r2SCAN+rVV10 gives an orthorhombic Ag2ZnIn2S5(310) slab (C2221, no. 20) (remark: perhaps lowered by a distortion) a γ_surf of 0.59 J/m2.
DFT-r2SCAN predicts that a perovskite cadmium metastannate(001) slab has a γ_surf of 1.37 J/m2.
DFT-r2SCAN predicts that a hexagonal Zr5GeSb3(11-20) slab (P63/mcm, no. 193) has a γ_surf of 1.40 J/m2.
DFT-r2SCAN predicts that a monoclinic Pb4TiO6(111) slab (Cc, no. 9) has a γ_surf of 0.24 J/m2.
DFT-r2SCAN gives the (10-13) surface of Sc2AsS (P63/mmc) a γ_surf of 1.15 J/m2.
DFT-r2SCAN predicts that a hexagonal Hf6RuPb2(11-20) slab (P-62m, no. 189) has a γ_surf of 1.49 J/m2.
DFT-r2SCAN gives the (11-26) surface of LiNbO3-type ZnTiO3 (R3c) a γ_surf of 1.30 J/m2.
DFT-r2SCAN predicts that an orthorhombic Ca2Ni9Ga(100) slab (Cmmm, no. 65) has a γ_surf of 1.73 J/m2.
r2SCAN+rVV10 gives a hexagonal EuZn5(30-31) slab (P6/mmm, no. 191) a γ_surf of 1.30 J/m2.
DFT-r2SCAN predicts that a monoclinic SrLaNiRuO6(11-3) slab (Pc, no. 7) has a γ_surf of 1.39 J/m2.
DFT-PBEsol gives a cubic La3ZrO(100) slab (Pm-3m, no. 221) a γ_surf of 0.98 J/m2.
r2SCAN+rVV10 predicts that a monoclinic Y2Zn5Si(211) slab (P21/m, no. 11) has a γ_surf of 1.33 J/m2.
DFT-r2SCAN predicts that the (010) surface of orthorhombic Hf8Sn7O28(CO4) (Fmmm, no. 69) (remark: perhaps lowered by a distortion) has a γ_surf of 0.62 J/m2.
DFT-r2SCAN gives a hexagonal Zr7Pd3(10-11) slab (P63mc, no. 186) a γ_surf of 1.70 J/m2.
DFT-PBEsol gives a chromium gallium carbide MAX phase(10-12) slab a γ_surf of 2.26 J/m2.
DFT-r2SCAN predicts that a tetragonal Ti2Mo3Si3(101) slab (I4/m, no. 87) has a γ_surf of 2.22 J/m2.
DFT-r2SCAN gives an orthorhombic Nd11Ir4In9(010) slab (Cmmm, no. 65) a γ_surf of 1.09 J/m2.
DFT-r2SCAN gives a tetragonal Y2Rh2In(201) slab (P4/mbm, no. 127) a γ_surf of 1.13 J/m2.
DFT-r2SCAN predicts that a cubic La3Pd6Ga2(211) slab (Im-3m, no. 229) has a γ_surf of 1.25 J/m2.
DFT-r2SCAN gives the (100) surface of CoSbS (P213) (no spin) a γ_surf of 0.96 J/m2.
DFT-r2SCAN gives a tetragonal ordered Hg0.2Cd0.8Te(211) slab (I-4, no. 82) a γ_surf of 0.33 J/m2.
DFT-r2SCAN predicts that an orthorhombic ordered TiGe0.25Si1.75(010) slab (I212121, no. 24) has a γ_surf of 1.94 J/m2.
DFT-r2SCAN gives the (10-10) surface of hexagonal molybdenum monoarsenide (MoAs) (P-6m2, no. 187) a γ_surf of 1.86 J/m2.
DFT-r2SCAN gives an orthorhombic Th2Al3Si(111) slab (Pmm2, no. 25) a γ_surf of 1.14 J/m2.
DFT-r2SCAN gives a monoclinic Hf2Fe7(11-1) slab (C2/m, no. 12) a γ_surf of 2.51 J/m2.
DFT-r2SCAN gives a tetragonal La5IrSe4(100) slab (I4/m, no. 87) a γ_surf of 0.73 J/m2.
DFT-r2SCAN predicts that a cubic Ti2Ni21B6(100) slab (Fm-3m, no. 225) (NM calculation) has a γ_surf of 2.80 J/m2.
DFT-r2SCAN gives a rhombohedral RbW2O6(20-25) slab (R3m, no. 160) (remark: perhaps lowered by a distortion) a γ_surf of 0.66 J/m2.
DFT-r2SCAN gives a monoclinic CaAu2Si(011) slab (P21/c, no. 14) a γ_surf of 0.84 J/m2.
r2SCAN+rVV10 predicts that the (20-21) surface of Bi3OSe3 (P63/m) (remark: perhaps lowered by a distortion) has a γ_surf of 0.33 J/m2.
DFT-r2SCAN predicts that the (001) surface of monoclinic zinc orthoarsenate (Zn3(AsO4)2) (P21/c, no. 14) has a γ_surf of 0.63 J/m2.
r2SCAN+rVV10 predicts that a trigonal LiTmTe2(0001) slab (P-3m1, no. 164) has a γ_surf of 0.46 J/m2.